Calculated properties

* Si32C16O48H32 supercell representing OSG (SiCOH) with one CH2 bridge per three oxygen bridges, reaction Si-C + CH3OH → Si-OCH3 + H-C of one molecule with one Si-C bond, for one representative 1.85 Å Si–C bond, attacked Si coordinated by 2 O and 2 C, leaving C by 2 H and 2 Si, at 109°, 109° and 110° to the breaking bond: r2SCAN+rVV10 (remark: not checked against measurements; the glass is a bond-switching model) energy of the molecule beside the bond before it reacts (relative to the free gas and the empty glass) -0.20 eV
* non-crystalline In–Ga–Zn oxide with [In]:[Ga]:[Zn] = 3:1:1, In atom (bonded to 5 O; 3.74 Å from the defect) at an O vacancy holding two H (charge +2; as one H on metal and a hydroxyl; the missing O was bonded to 3 In and 1 Zn; nearest metals In at 2.1 Å, In at 2.2 Å, Zn at 2.7 Å, In at 2.7 Å and Zn at 2.9 Å): HSE06 on r2SCAN geometries (remark: such values missed their lab check, which had only other elements; a learned potential made the glass) quadrupole coupling C_Q of ¹¹⁵In -239 MHz
* reaction intermediate for cleavage of the W–O bond in WO2(OH)-OWO2OH (WO3 cluster model) by HCl in aqueous solution, 3 further explicit waters, etchant at 1 mol/L, its parts already together, a path on which the metal first binds the new group; at this point: with the bond whole and a new group other than water on the metal: B3LYP-D4/C-PCM W-O distance (bond to the leaving group) 1.891 Å, W-Cl distance (new bond) 2.418 Å, angle between the new bond and the bond to the leaving group 153 degrees
* hydroxylated α-Al2O3(0001) with a bridging OH density of 15.3 nm⁻², band of the Al-O stretch of OH bonded to two Al (the higher in wavenumber of 2 such; 3 modes per cell) at the reacting site after the step O-H* + Hf(MeCp)2Me(OMe) → O-Hf(MeCp)2(OMe)* + CH4, 1.4 nm² supercell: DFT (PBEsol) (remark: not checked against measurements; the product may have lower forms) infrared intensity (per cell, field normal to the surface) 87 km/mol
* distorted cubic TaN(100) without adsorbates, N atom (bonded to 2 C and Hf) of intact adsorbed Hf(NEtMe)4, at a coverage of 0.65/nm²: r2SCAN ΔSCF on r2SCAN+rVV10 geometries (remark: its lab check passed, but had no case like this; the thin slab distorts; the surface is metastable, as it has a lower form; the slab is probably too thin, so it may be 0.4 eV off) initial-state part of the N 1s shift (relative to the substrate's own line) -0.97 eV
* ZB GaAs, diffusion of interstitial Cr, path: the lowest for long-range travel, charge +1: r2SCAN meta-GGA (remark: this method missed its lab check) migration volume (positive if pressure raises the barrier) 5.5 Å³, slope of the migration barrier with tensile biaxial strain in the (001) plane -29 meV/%, slope of the migration barrier with tensile strain under uniaxial stress along [110] (minimum over orientations) -24 meV/%, slope of the migration barrier with tensile strain under uniaxial stress along [110] (maximum over orientations) -4 meV/%
* amorphous indium-gallium oxide (1:2 In:Ga), In atom (bonded to 5 O; 3.97 Å from the defect) at interstitial H (charge +1; as a hydroxyl; nearest metals Ga at 2.6 Å, Ga at 2.6 Å, Ga at 2.7 Å, Ga at 3.1 Å and In at 3.3 Å): r2SCAN meta-GGA (remark: such values missed their lab check, which had only other elements; a learned potential made the glass; includes a lasting rearrangement of the glass) quadrupole coupling C_Q of ¹¹⁵In 198 MHz, field-gradient asymmetry η 0.37
* rocksalt MgO, Al substituting for Mg paired with B substituting for Mg (AlMg–BMg), charge +2, Cs symmetry, local vibrational mode: the highest of 4: r2SCAN meta-GGA (remark: its lab check passed, but had no case like this) isotope shift of the harmonic wavenumber (¹⁰B in place of ¹¹B at the defect's B) 42.1 cm-1